Q: What does r2SCAN+rVV10 give for the etch step (*Si)GeH2(OH) → *Si(OH) + GeH2(g) (GeH2 leaving) on H-terminated Si(111) (one H per surface Si atom) (in-plane cell area of 1.15 nm²)?
A: The zero-point correction to the reaction energy (to the separated products) is -0.14 eV.

Q: What does r2SCAN+rVV10 give for the etch step NF3(g) → F (on 3 Ag) + NF2 (near the surface, with no covalent bond to it) (NF3 breaking its N-F bond) on clean Ag(111) (cell area 1.15 nm²) (remark: the path was followed in a higher electronic state)?
A: The zero-point vibrational energy correction to the reaction energy, separated reactants to product is -0.05 eV.

Q: What does r2SCAN+rVV10 give for the reaction Cl* + H* → HCl(g) (recombinative desorption) at neighbouring atoms of two dimers in one row (Ge-Cl and Ge-H) on otherwise H-covered Si(001)-2×1 (2.36 nm² cell)?
A: The ΔE_ZPE of the reaction, with the products at infinite separation is -0.06 eV.

Task: estimate the r2SCAN+rVV10 result for the etch step *Al + *OH + HCl(g) + H2O(g) → *Al-Cl + H2O(g) + H2O(g) (HCl turning OH into H2O, with H2O as the proton's relay) on hydroxyl-covered alpha-Al2O3(0001) with 15.3 OH groups per square nanometer in bridging positions (cell area 1.37 nm²).
Answer: zero-point contribution to the reaction energy with reactants and products both at infinite separation 0.01 eV

Q: What does r2SCAN+rVV10 give for the reaction Sn (adatom) + Si (top layer) → Sn (top layer) + Si (adatom) (an adatom's exchange into the top layer) on clean Si(001)-2×1, strained by +3.0% in its plane (2.51 nm² cell)?
A: The zero-point energy correction to the reaction energy is 0.00 eV.

Q: What does r2SCAN+rVV10 give for the reaction B-N + NH3 → B-NH2 + H-N of one molecule with one B-N bond in sp²-bonded a-BN (one 1.51 Å bond screened for low saddle-point and product energies, nearest neighbours 3 N for the attacked B and 3 B for the leaving N, whose remaining bonds lie 105° and 135° from this one) (remark: the glass is a bond-switching model)?
A: The ΔZPE of reaction (vs. free molecule + bare glass) is 0.17 eV.

Task: estimate the r2SCAN+rVV10 result for the etch step CCl4(g) → CCl (on 4 Nb) + 3 Cl (each on 3 Nb) (CCl4 breaking its C-Cl bond) on clean Nb(110) (cell area 1.23 nm²).
Answer: zero-point vibrational energy correction to the reaction energy, separated reactants to product -0.02 eV

Task: estimate the r2SCAN+rVV10 result for the etch step SF4(g) → F (on 1 Si) + SF3 (on 2 N), with the surface's N-Si and N-Si parted (SF4 breaking its S-F bond) on bare β-Si3N4(10-10) (1.32 nm² cell).
Answer: change in zero-point energy from the separated reactants to the product 0.04 eV

Task: estimate the r2SCAN+rVV10 result for the reaction OH* + aniline → NHPh* + H2O (surface group's replacement) on hydroxylated wz-ZnO(0001) with 5.6 bridging OH per nm² (surface supercell of 1.08 nm²) (remark: the polar slab has an unscreened field; the product isn't quite the equation's).
Answer: ΔE_ZPE of the overall reaction, from separated reactants to separated products -0.09 eV

Task: estimate the r2SCAN+rVV10 result for the reaction O-SiH(NMe2)2* + OH → O-Si(NMe2)2* + H2O (hydrogen abstraction by a radical; following O-H* + SiH(NMe2)3 → O-SiH(NMe2)2* + HNMe2; the grafted Si is bonded to one O of the surface) on α-cristobalite SiO2(101) with 4.9 single silanols per nm² (1.63 nm² cell).
Answer: zero-point contribution to the reaction energy, with reactants and products each at infinite separation 0.09 eV

Task: estimate the r2SCAN+rVV10 result for the etch step *Mo + *Br → MoBr(g) (the Mo is an adatom, and takes Br from the terrace) on Mo(110) with 0.9 Br/nm² on the terrace (cell area 1.12 nm²) (remark: the open-shell product is less sure).
Answer: ZPE(separated products) − ZPE(reactants) -0.04 eV

Task: estimate the r2SCAN+rVV10 result for the reaction Sb (second layer) + Si (top layer) → Sb (top layer) + Si (second layer) (direct exchange between the top two layers; the two bonded atoms swap places directly, with no adatom or vacancy to help) on clean Si(001)-2x1 (surface supercell of 2.36 nm²) (remark: a bare dimer is flat rather than buckled in some state).
Answer: zero-point energy correction to the reaction energy 0.02 eV